When self-trapped holes (a peroxide at charge +2) in amorphous In-Ga oxide (In:Ga = 1:5) (mean over sites at the top of the valence band) is calculated with HSE06 (relaxed in HSE06) (remark: a learned potential made the glass; not checked against measurements, and a related check on crystals missed), the (2+/0) CTL below the CBM is 2.14 eV, the (2+/+) CTL below the CBM is 1.91 eV, the (+/0) CTL below the CBM is 2.36 eV, the (2+/0) CTL above the VBM is 1.01 eV, the (2+/+) CTL above the VBM is 1.23 eV and the (+/0) CTL above the VBM is 0.78 eV. When Mg on Ga's site next to a vacancy of P in zinc-blende GaP in F-43m (charge +1, spin 1/2, about C3v symmetry, nucleus: P with 3 Ga at 2.32 to 2.35 Å and 1 Mg at 2.46 Å, 4.65 Å from the atom with the most spin, mean of 3 alike) is calculated with DD-PBE0 on HSE06 geometries (remark: this charge is never the stable one), the Voronoi spin population of the atom is 0.012 electrons. When Mo(N(CH₃)₂)4* → Mo(CH₃NCH₂)(N(CH₃)₂)3* + H* on Mo(321) with 5.4 CH₃ nm⁻² preadsorbed (1.67 nm² of surface per periodic cell) is calculated with harmonic transition-state theory on r²SCAN+rVV10//rev-vdW-DF2 (remark: the same calculation in rev-vdW-DF2 missed its lab check on clean surfaces' barriers; the layer rearranges into a higher form than its reference, and a lower one may exist; the search may have missed a lower arrangement of the layer; may be too fast, as any rise to the separated fragments isn't counted), the log10 k_fwd (s⁻¹) at 200 °C is 7.8, the log10 k_fwd (s⁻¹) at 300 °C is 8.8, the log10 k_fwd (s⁻¹) at 400 °C is 9.5 and the log10 of the reactive sticking probability at 300 °C, assuming no blocking by the layer is 0.0. We ran r²SCAN ΔSCF on the metal atom (of those within 4 Å) whose 1s level changes most at interstitial H (charge +1) in a-In-Zn-O (cation ratio In:Zn = 1:2) (remark: not checked against measurements; a learned potential made the glass; some sites aren't minima in HSE06; some sites include a lasting rearrangement of the glass) and found that its Zn 2p binding energy shift scatter (1σ, 21 sites where the selected atom is Zn) is 0.23 eV.